Computed values

formula & symmetry & case & theory & Bader charge of the Sr atom (defect charge 0) [e] & Bader charge of the Sr atom (defect charge -2) [e] \\
\hline
orthorhombic perovskite PbZrO$_{3}$ & Pbam & point defect Sr$_{Zr}$ & r2SCAN meta-GGA & 1.59 & 1.57 \\
zircon (ZrSiO$_{4}$) & - & point defect Sr$_{Si}$ & r2SCAN meta-GGA & 1.57 & 1.54 \\